First-principles data

We ran TM on MnGa (Cmcm, No. 63) and found that its net magnetic moment is 1.5 μB/atom. When ordered Cs0.25Rb0.25Li0.5Br (Amm2, No. 38) is calculated with GGA-PBEsol (remark: doubtful), the hole mass (harmonic mean over directions) is 1.147 m_e. When PbSnSSe (Pmm2) is calculated with DFT-LDA, the shear modulus (Hill average) is 26.82 GPa, the Young's modulus (Hill average) is 68.68 GPa, the Poisson's ratio (Hill average) is 0.280, the longitudinal speed of sound in a polycrystal is 3.524 km/s, the transverse speed of sound in a polycrystal is 1.947 km/s and the elastic Debye temperature is 219.0 K. We ran HSE on ZrWV4 (F-43m, No. 216) and found that its volume is 15 Å³/atom. When BaCu4P2 (Cmmm) is calculated with MS-PBEl, the volume is 17 Å³/atom. When LaAuCo2 (R3m) is calculated with r²SCAN, the net magnetic moment is 0.7 μB/atom. When CaPtWO6 (P312, No. 149) is calculated with HSE (remark: without LO-TO splitting), the highest zone-center phonon frequency is 794 cm-1. We ran GGA-PBEsol on AgCuVSO3 (P1, No. 1) (remark: doubtful) and found that its lattice constant c is 5.589 Å. When γ′-Ni3Al (biaxially strained by +1.6% in the (001) plane) is calculated with AM05, the volume is 11 Å³/atom. We ran r²SCAN on MgCu2SiSe4 (Pmn21, No. 31) (under uniaxial strain of +1.2% in the [010] direction) (remark: without LO-TO splitting) and found that its highest zone-center phonon frequency is 411 cm-1. When Ti4Al3Ag (I4/mmm, No. 139) is calculated with EAM (force field), the transverse speed of sound in a polycrystal is 2.208 km/s and the elastic Debye temperature is 284.1 K. We ran HSE on TiNb5In2 (I4/mmm, No. 139) and found that its elastic constant C33 is 185.1 GPa, its elastic constant C44 is 72.64 GPa, its Poisson's ratio (Hill average) is 0.310, its longitudinal speed of sound in a polycrystal is 5.296 km/s, its transverse speed of sound in a polycrystal is 2.781 km/s and its elastic Debye temperature is 350.1 K. We ran HSEsol on Ba3NiO4 (R-3c, No. 167) (under uniaxial strain of -2.4% in the [11-20] direction) and found that its volume is 18 Å³/atom. When ordered Mg0.75Zn0.25Te (P-43m, No. 215) (biaxially strained by +1.5% in the (111) plane) is calculated with GGA-PBEsol, the static dielectric constant is 9. We ran rSCAN on LiAlF4 (Cmmm, No. 65) and found that its calculated smallest direct gap is 8.699 eV. When La2MgCd (P4/mmm) is calculated with HSE, the density of states within about 0.2 eV of the Fermi level is 0.855 states/eV per atom, the mean Fermi velocity is 3.262 10⁵ m/s, the shear modulus (Hill average) is 21.02 GPa, the Young's modulus (Hill average) is 53.34 GPa, the elastic constant C11 is 52.56 GPa and the elastic constant C12 is 30.40 GPa. We ran DFT-LDA on AuNi (Pm-3m, No. 221) (remark: without LO-TO splitting) and found that its highest zone-center phonon frequency is 216 cm-1. We ran PET-OMAD-S (machine-learned potential) on BaMg2AgSi (I4mm, No. 107) (remark: without LO-TO splitting) and found that its highest zone-center phonon frequency is 269 cm-1. We ran GGA-PBEsol on NaGeSb (R3m) and found that its bulk modulus is 30 GPa. We ran EV93 on LuGaNb2O8 (Cm, No. 8) (remark: doubtful) and found that its hole mass (harmonic mean over directions) is 2.691 m_e. We ran PET-OMat-S (machine-learned potential) on Nb6Mn4CoPd (I4/mmm, No. 139) and found that its bulk modulus is 188 GPa. We ran HSE on AlBN2 (Cm) (-1.5% biaxial strain in the (001) plane) and found that its calculated band gap is 4.2 eV. We ran r²SCAN on ordered Al0.5Ga0.5Se0.5S0.5 (Pm, No. 6) and found that its mean electron effective mass is 0.53 m_e. We ran vdW-DF3-opt1 on Mg4CuGa (I422, No. 97) and found that its volume is 19 Å³/atom. When HfNbSe4 (P2/m, No. 10) is calculated with rVV10, the volume is 24 Å³/atom. When SnSeS4 (P2/m, No. 10) (at a pressure of 4 GPa) is calculated with LDA (VWN), the calculated band gap is 0.7 eV. When NbMnRuIr (F-43m, No. 216) ((111)-plane biaxial strain: +1%, cell clamped out of plane) is calculated with GGA-PBEsol, the lowest optical phonon at the zone centre (negative if imaginary) is 167.9 cm⁻¹. We ran rVV10 on BeZnI3Br (P1, No. 1) and found that its volume is 34 Å³/atom. When α-rhombohedral B (under uniaxial strain of -1.5% in the [11-20] direction) is calculated with r²SCAN, the lowest optical phonon at the zone centre (negative if imaginary) is 488.8 cm⁻¹, the mean lattice thermal conductivity at 300 K is 122.6 W/(m K), the lattice thermal conductivity across the c axis at 300 K is 95.25 W/(m K), the lattice thermal conductivity along the c axis at 300 K is 177.3 W/(m K) and the mean lattice thermal conductivity at 300 K with a single isotope of each element is 142.8 W/(m K). Measurements on unstrained B (phase not stated) find a thermal conductivity of 27 W/(m K) (near room temperature) and a thermal conductivity of 27.6 W/(m K) (300 K). Measurements on unstrained B (β, R-3m) find a thermal conductivity of 27.6 W/(m K) (300 K). We ran PET-OMat-S (machine-learned potential) on Co3PtAl4 (R3, No. 146) and found that its shear modulus (Hill average) is 71.14 GPa, its Young's modulus (Hill average) is 186.1 GPa, its highest zone-centre vibration of the computed cell is 393.4 cm⁻¹, its energy of mixing from PtAl and CoAl in the P213 structure is 7.321 meV/atom, its Poisson's ratio (Hill average) is 0.308 and its longitudinal speed of sound in a polycrystal is 5.758 km/s. We ran GGA-PBEsol on SrAl2Te4 (P4/nbm, No. 125) (biaxially strained by -2% in the (110) plane) (remark: without LO-TO splitting) and found that its highest zone-center phonon frequency is 367 cm-1. We ran r²SCAN+D3(BJ) on SnTeS4 (P2/m, No. 10) and found that its lattice constant a is 5.935 Å, its lattice constant b is 3.721 Å, its lattice constant c is 6.471 Å, its density is 4.353 g/cm³, its mean distance to the nearest neighbour is 2.595 Å and its β of the conventional cell is 90.06 °.